DFT results

## Ga2BAs2Sb (Imm2), (100) surface, 9.7 Å film
DFT-LDA results
E$_{vac}$ − E$_{VBM}$: 5.25 eV

## RbScO$_{2}$ (I$\bar{4}$2d), (110) facet, d$_{slab}$ = 4.2 Å
r²SCAN results
E$_{vac}$ − E$_{VBM}$: 4.38 eV

## CsNiBr$_{3}$ (P6$_{3}$/mmc), (11$\bar{2}$0) facet, d$_{slab}$ = 14.8 Å
HISS results
E$_{vac}$ − E$_{VBM}$: 7.18 eV

## IrSbS (Pca2$_{1}$), (010) facet, d$_{slab}$ = 12.0 Å
GGA-PBEsol results
E$_{vac}$ − E$_{VBM}$: 4.77 eV

## Y$_{2}$HfO$_{5}$ (Cmcm), (001) facet, d$_{slab}$ = 16.1 Å
HSE06@PBE results
E$_{vac}$ − E$_{VBM}$: 5.60 eV

## CdS (Pmmn), (010) facet, d$_{slab}$ = 19.1 Å
GGA-PBEsol results
E$_{vac}$ − E$_{VBM}$: 5.93 eV
measured: CdS (P63mc): ionisation energy 7.21 eV

## SrAgP (P6$_{3}$/mmc), (11$\bar{2}$0) facet, d$_{slab}$ = 6.5 Å
r²SCAN results
E$_{vac}$ − E$_{VBM}$: 4.05 eV

## ScOCl (Pmmn), sheet, 3 layers
DFT-LDA results
E$_{vac}$ − E$_{VBM}$: 8.46 eV

## SrO, (10-11) film, about 15 Å thick, with S for the outermost O
DFT-LDA results
E$_{vac}$ − E$_{VBM}$: 6.42 eV

## Cs$_{4}$TlCl$_{5}$ (I4), (110) facet, d$_{slab}$ = 7.6 Å
HSE results
E$_{vac}$ − E$_{VBM}$: 5.69 eV

## HfSn$_{2}$S$_{4}$Se$_{2}$ (C2/m), sheet, number of layers: 3
BEEF-vdW results
E$_{vac}$ − E$_{VBM}$: 6.37 eV

## ordered GeS$_{0.25}$Se$_{0.5}$Te$_{0.25}$ (Pm), sheet, number of layers: 2
r²SCAN+rVV10+SOC results
remark: doubtful
E$_{vac}$ − E$_{VBM}$: 4.76 eV

## ordered WS$_{1.5}$Te$_{0.5}$, substitutional vanadium impurity at the W site (next to 5 S and 1 Te) in a sheet, 1 of 12 replaced
r²SCAN+rVV10 results
remark: doubtful
E$_{vac}$ − E$_{VBM}$: 5.85 eV

## Ba$_{2}$MgH$_{6}$ (Fm$\bar{3}$m), (111) facet, d$_{slab}$ = 4.6 Å
HSE results
E$_{vac}$ − E$_{VBM}$: 4.53 eV

## Hf$_{2}$SnSSe$_{5}$ (Cm), sheet, number of layers: 1
DFT-LDA results
E$_{vac}$ − E$_{VBM}$: 6.00 eV

## MgCd$_{2}$SSe$_{2}$ (Cmc2$_{1}$), (100) facet, d$_{slab}$ = 12.6 Å
r²SCAN+D4 results
E$_{vac}$ − E$_{VBM}$: 6.46 eV

## Na3Ca2TaO6 (Fddd), (001) surface, 4.9 Å film
HSEsol results
E$_{vac}$ − E$_{VBM}$: 4.33 eV

## In$_{3}$P$_{2}$As (Cc), (010) facet, d$_{slab}$ = 18.9 Å
r²SCAN results
E$_{vac}$ − E$_{VBM}$: 5.27 eV

## Ag$_{2}$CdGeSe$_{3}$Te (Cm), (010) facet, d$_{slab}$ = 12.6 Å
HSE results
E$_{vac}$ − E$_{VBM}$: 6.12 eV

## Ga5P3As2 (Imm2), (100) surface, 7.8 Å film
HSE results
E$_{vac}$ − E$_{VBM}$: 5.66 eV

## In2O3 (Pbcn), (010) surface, 5.5 Å film
GGA-PBEsol results
E$_{vac}$ − E$_{VBM}$: 6.35 eV
measured: In2O3 (Ia-3): ionisation energy 8.15 eV

## BaGaSnSb$_{3}$ (P2$_{1}$/m), (010) facet, d$_{slab}$ = 4.5 Å
r²SCAN results
E$_{vac}$ − E$_{VBM}$: 3.87 eV

## HgC$_{4}$N$_{2}$H$_{4}$Br$_{2}$ (C2/m), (100) facet, d$_{slab}$ = 11.9 Å
HSE results
remark: doubtful: this method may have relaxed the cell to another structure than the given one
E$_{vac}$ − E$_{VBM}$: 6.88 eV

## Cd$_{4}$AsSe$_{2}$I (I$\bar{4}$2m), (100) facet, d$_{slab}$ = 12.4 Å
HSE results
E$_{vac}$ − E$_{VBM}$: 5.47 eV